{"compound": "Fe₂Co₂Ni₂GaAl", "space_group": "#115", "method": "DFT-r2SCAN", "average partial charge on iron by Bader partitioning [e]": 0.36, "average partial charge on cobalt by Bader partitioning [e]": -0.58, "average partial charge on nickel by Bader partitioning [e]": -0.79, "average partial charge on gallium by Bader partitioning [e]": 0.19, "average partial charge on aluminum by Bader partitioning [e]": 1.83}
{"compound": "Li₂ZnSe₂", "space_group": "#156", "method": "r2SCAN+rVV10", "Zn 3d orbital occupancy per atom": 10, "occupied Zn 3d band center relative to the valence band maximum [eV]": -6.44, "Se 4p orbital occupancy per atom": 5.3, "occupied Se 4p band center relative to the valence band maximum [eV]": -1.99}
{"compound": "K₂NiCr₂Se₆", "space_group": "#12", "method": "DFT-r2SCAN", "b-axis hole effective mass [mₑ]": 0.50, "mh* (∥ a) [mₑ]": 0.85, "hole effective mass perpendicular to the ab plane [mₑ]": 24}
{"compound": "PdCu2Au3In3", "space_group": "P-62m", "method": "DFT-r2SCAN", "volume-normalized absorption cross section of a small nanosphere in water (400–700 nm) [μm²/μm³]": 18, "volume-normalized absorption cross section of a small nanosphere in water (700–1350 nm) [μm²/μm³]": 2.4}
{"compound": "PdF2-type nickelous fluoride", "method": "r2SCAN+U", "me* [mₑ]": 11.00}
{"compound": "HfTiRh₄Zn₂", "space_group": "#123", "method": "DFT-r2SCAN", "bulk modulus B0 [GPa]": 206}
{"compound": "NdAuGe", "space_group": "#186", "method": "DFT-r2SCAN", "formation energy per atom [eV/atom]": -0.9}
{"compound": "Pd2ZrO6", "space_group": "P-31m", "method": "DFT-r2SCAN", "nearest-neighbour bond length d(Pd–O) [Å]": 1.99, "nearest-neighbour bond length d(Zr–O) [Å]": 2.11}